Simulation summary

amorphous In-Zn-O with In:Zn = 1:2, O atom (neighbours Zn at 1.89 Å (which has 4 O), Zn at 1.90 Å (4 O), In at 2.19 Å (5 O); 3.12 Å from the defect) at an O vacancy (charge 0; the missing O was bonded to 2 In and 2 Zn; nearest metals Zn at 1.5 Å, Zn at 1.6 Å, In at 2.3 Å, In at 2.6 Å and Zn at 2.9 Å) / HSE06 ΔSCF on r2SCAN geometries (remark: not checked against measurements; a learned potential made the glass) / core-level O 1s binding-energy shift (relative to its element's mean in the defect-free film) -0.04 eV
SiO2/4H-SiC structure (polar faces) after nitridation, O atom (bonded to 2 Si at 1.64 to 1.65 Å with an angle of 133°; 1.5 Å from the defect's centre; 0.9 Å into the amorphous SiO2 from the interface at the Si face (0001) of 4H-SiC) at an O vacancy with added H (charge -1; 1.6 Å into the amorphous SiO2 from the interface at the Si face (0001) of 4H-SiC) in a stack / r2SCAN ΔSCF on HSE06 geometries (remark: atoms' shifts narrowly missed their lab check; one small model of the interface; a lower structure may be missing) / core-level O 1s binding-energy shift (relative to the same atom without the defect) -0.65 eV